Simulation summary

When TaCoRh (C2/m) (-1% biaxial strain in the (001) plane) is calculated with PET-OMat-S (machine-learned potential), the energy relative to the unstrained cell is 3.735 meV/atom and the mean in-plane stress, positive in tension is -4.257 GPa.
We ran DFT (PBEsol) on Ga2Al3PSb4 (R3m) (+3% shear strain between [0001] and [11-20]) and found that its energy relative to the unstrained cell is 2.135 meV/atom and its shear stress is 0.844 GPa.
We ran MACE-MPA-0 (machine-learned potential) on NiAs-type NbS (biaxially strained by +1.5% in the (101̄0) plane) and found that its energy relative to the unstrained cell is 6.626 meV/atom and its mean in-plane stress, positive in tension is 4.533 GPa.
We ran DFT (r2SCAN) on AgF2H (P63/mmc) (+1.5% shear strain between [1-100] and [0001]) and found that its energy relative to the unstrained cell is 0.022 meV/atom and its shear stress is 0.039 GPa.
We ran PET-MAD-S 1.6 (machine-learned potential) on smithsonite (ZnCO₃) (biaxially strained by -3% in the (112̄0) plane) and found that its energy relative to the unstrained cell is 12.22 meV/atom and its mean in-plane stress, positive in tension is -7.311 GPa.
We ran Stillinger-Weber (force field) on CdZn2S2Se (C222) (+1.5% biaxial strain in the (001) plane, other dimensions held) (remark: doubtful: it relaxed to a cell whose proportions differ from the given one's by over 8%) and found that its energy relative to the unstrained cell is 6.059 meV/atom and its mean in-plane stress, positive in tension is 2.866 GPa.
We ran SevenNet-l3i5 (machine-learned potential) on Pd₄Mo (I4/m) (+3% biaxial strain parallel to (001), zero out-of-plane strain) and found that its energy relative to the unstrained cell is 28.02 meV/atom and its mean in-plane stress, positive in tension is 9.144 GPa.
When c-Zr3N4 (I-43d) (+0.5% biaxial strain in the (110) plane) is calculated with DFT (PBEsol), the energy relative to the unstrained cell is 0.787 meV/atom and the mean in-plane stress, positive in tension is 2.315 GPa.
When fluorite-type CoSi₂ (Fm3̄m) (sheared by +6.75% between the [110] and [001] axes) is calculated with GFN1-xTB (tight binding), the energy relative to the unstrained cell is 10.86 meV/atom and the shear stress is 3.717 GPa.
When scheelite WSrO₄ (I4₁/a) (under uniaxial strain of +1.5% in the [110] direction, other dimensions fixed) is calculated with DFT (r2SCAN), the energy relative to the unstrained cell is 1.357 meV/atom and the uniaxial stress, positive in tension is 1.921 GPa.
We ran vdW-DF-cx on Bi₂SrO₆ (P3̄1m) (biaxially strained by +4.5% in the (101̄0) plane) and found that its energy relative to the unstrained cell is 21.20 meV/atom and its mean in-plane stress, positive in tension is 4.418 GPa.
We ran rMS-RPBEl on BaGeAs₂O₈ (C2/m) (biaxially strained by -2% in the (001) plane) and found that its energy relative to the unstrained cell is 7.352 meV/atom and its mean in-plane stress, positive in tension is -3.559 GPa.
We ran PET-OMat-S (machine-learned potential) on InLaO₃ (P6₃/mmc) (biaxially strained by +1.2% in the (0001) plane) and found that its energy relative to the unstrained cell is 2.239 meV/atom and its mean in-plane stress, positive in tension is 1.825 GPa.
We ran DFT-LDA on Mg₂Si (Fm3̄m) (biaxially strained by +2% in the (001) plane) and found that its energy relative to the unstrained cell is 6.737 meV/atom and its mean in-plane stress, positive in tension is 2.581 GPa.
We ran rigid-ion Morse (force field) on wurtzite ZnO (biaxially strained by +2.4% in the (101̄0) plane) and found that its energy relative to the unstrained cell is 6.722 meV/atom and its mean in-plane stress, positive in tension is 3.917 GPa.
When ordered Mg₀.₅Cd₀.₂₅Zn₀.₂₅Se (Cm) (biaxially strained by -0.8% in the (001) plane) is calculated with MACE-MPA-0 (machine-learned potential), the energy relative to the unstrained cell is 0.728 meV/atom and the mean in-plane stress, positive in tension is -0.542 GPa.
When NaMg2AlS4 (I-42m) (-1.2% biaxial strain in the (100) plane) is calculated with PET-OMat-S (machine-learned potential), the energy relative to the unstrained cell is 1.234 meV/atom and the mean in-plane stress, positive in tension is -0.715 GPa.
When HP-Bi₂O₃ (biaxially strained by +1.6% in the (0001) plane) is calculated with DFT (PBEsol), the energy relative to the unstrained cell is 2.887 meV/atom and the mean in-plane stress, positive in tension is 1.769 GPa.
We ran CHGNet 0.3.0 (machine-learned potential) on Si₃C (P3̄m1) (+2% uniaxial deformation along [112̄0]) (remark: doubtful: it relaxed to a cell whose proportions differ from the given one's by over 8%) and found that its energy relative to the unstrained cell is 1.768 meV/atom and its uniaxial stress, positive in tension is 2.599 GPa.
When ordered PbCdS₁.₅Se₀.₅ (R3̄m) (sheared by +1.2% between the [11̄00] and [0001] axes) is calculated with DFT (r2SCAN), the energy relative to the unstrained cell is 0.372 meV/atom and the shear stress is 0.415 GPa.
When zincblende BP (F4̄3m) (biaxially strained by -3% in the (110) plane) is calculated with GFN1-xTB (tight binding), the energy relative to the unstrained cell is 28.10 meV/atom and the mean in-plane stress, positive in tension is -13.06 GPa.
When ordered AgBr₀.₂I₀.₈ (I4/mmm) (biaxially strained by -2% in the (110) plane) is calculated with CHGNet 0.3.0+D3(BJ) (machine-learned potential), the energy relative to the unstrained cell is 3.086 meV/atom and the mean in-plane stress, positive in tension is -0.945 GPa.
We ran r2SCAN+rVV10 on PbBrI (P2₁/m) (biaxially strained by -2% in the (100) plane) and found that its energy relative to the unstrained cell is 2.794 meV/atom and its mean in-plane stress, positive in tension is -0.579 GPa.
When GaBa (R3̄m) (-3% uniaxial deformation along [112̄0]) is calculated with HISS, the energy relative to the unstrained cell is 6.383 meV/atom and the uniaxial stress, positive in tension is -1.988 GPa.
When MgCdSTe (P3m1) (+0.5% uniaxial strain along [0001]) is calculated with PBEsol+D3(BJ), the energy relative to the unstrained cell is 0.115 meV/atom and the uniaxial stress, positive in tension is 0.246 GPa.
We ran DFT-LDA on NaTaOCl4 (C2) (-2.4% biaxial strain in the (100) plane) and found that its energy relative to the unstrained cell is 15.00 meV/atom and its mean in-plane stress, positive in tension is -4.955 GPa.
We ran DFT (r2SCAN) on MgAgCsTe₂ (I4̄m2) (under uniaxial strain of +3% in the [100] direction, other dimensions fixed) and found that its energy relative to the unstrained cell is 4.497 meV/atom and its uniaxial stress, positive in tension is 1.381 GPa.
When Mg₃N₂ (P6₃/mmc) (biaxially strained by -0.75% in the (0001) plane) is calculated with SevenNet-0 (machine-learned potential), the energy relative to the unstrained cell is 1.234 meV/atom and the mean in-plane stress, positive in tension is -2.073 GPa.
We ran MACE-MPA-0 (machine-learned potential) on ordered In₀.₅GaAl₀.₅O₃ (R3̄) (biaxially strained by +1.5% in the (0001) plane) and found that its energy relative to the unstrained cell is 6.686 meV/atom and its mean in-plane stress, positive in tension is 6.448 GPa.
We ran PET-MAD-S 1.6 (machine-learned potential) on Ga₃InAs₃N (Pm) (under uniaxial strain of +3.6% in the [001] direction, other dimensions fixed) and found that its energy relative to the unstrained cell is 11.01 meV/atom and its uniaxial stress, positive in tension is 4.598 GPa.
When ZnTa2O6 (P42/mnm) (+3% uniaxial strain along [001]) is calculated with MACE-MPA-0 (machine-learned potential), the energy relative to the unstrained cell is 8.753 meV/atom and the uniaxial stress, positive in tension is 7.760 GPa.
When ordered PbSnSeTe₀.₅S₀.₅ (Cm) (-1.6% uniaxial deformation along [010]) is calculated with DFT (r2SCAN) (remark: doubtful: the cells may differ in a second way, such as a distortion that only some of them made, so their differences needn't come from the stated change), the energy relative to the unstrained cell is 1.961 meV/atom and the uniaxial stress, positive in tension is -0.981 GPa.